Computed values

A surface Ge atom (bonded to 2 H and 2 Ge; 0.1 Å above the adsorbate-free surface's top heavy atom) beside reacted SF6 (split into F4S (with no bond to the surface) and 2 × F (on Si)) on H/Si0.5Ge0.5(100)-(2×1) with two H per dimer, one on each atom (coverage 0.82 per nm²) was studied in r2SCAN+rVV10 (remark: one random arrangement of the alloy; other products may be lower), where its shortest bond length Ge-H equals 1.53 Å, its longest bond length Ge-H equals 1.54 Å and its bond length Ge-Ge equals 2.43 Å.